{"formula": "Sc4Pt2AgCu", "sg": "R-3m, #166", "case": "neutral antisite Cu on the Ag sublattice (CuAg), 32-atom host supercell", "xc": "r2SCAN", "mean outward relaxation of the nearest neighbours around the defect [angstrom]": -0.029, "largest displacement of a host atom [angstrom]": 0.055}
{"formula": "MoNiAl10", "sg": "R-3", "case": "Mn substituting for Ni, 1 in 4", "xc": "vdW-DF", "remark": "doubtful: it includes the strain energy of another functional's geometry", "ΔE_sub [eV]": -0.43}
{"formula": "Ti8Si2C3N", "sg": "Cm, #8", "xc": "HSE06", "ΔEf [eV atom⁻¹]": -1.05}
{"formula": "Hf2N2O", "sg": "P21/m, #11", "case": "(010)-oriented surface, film thickness 6.8 Å", "xc": "LDA", "electron affinity [eV]": 2.85}